Simulation summary

According to r²SCAN, an In atom (bonded to 4 O; to 5 O without the defect; 2.82 Å from the defect) at an O vacancy holding two H (charge +2; as one H on metal and a hydroxyl; the missing O was bonded to 2 In, 1 Ga and 1 Zn; nearest metals In at 2.0 Å, Zn at 2.1 Å, Ga at 2.3 Å, In at 2.8 Å and Zn at 3.2 Å) in glassy InGaZnO4 (remark: such values missed their lab check, which had only other elements; a learned potential made the glass; the sign means little, as η is near 1) has a nuclear quadrupole interaction constant C_Q(¹¹⁵In) of 257 MHz and an asymmetry parameter of the nuclear quadrupole interaction of 0.91.